| crystal | symmetry | system | method | remark | result |
|---|---|---|---|---|---|
| U$_2$Nb | No. 139 | - | MACE-MPA-0 (machine-learned potential) | without LO-TO splitting | highest Γ-point phonon frequency 159 1/cm |
| MnLi3Zn4 | P4/mmm | - | GGA-PBEsol | - | net magnetic moment μ 0.33 μB per atom |
| BaSrTiS$_4$ | No. 107 | at the lattice parameters of BaSrZrS$_4$ | GGA-PBEsol | - | calculated band gap 0.00 eV |
| In2MoWN6 | R3 | - | HSE | - | calculated band gap 2.22 eV |